Computed values

Al2S2Se (space group Imm2, orthorhombic) by HISS => theoretical band gap 2.49 eV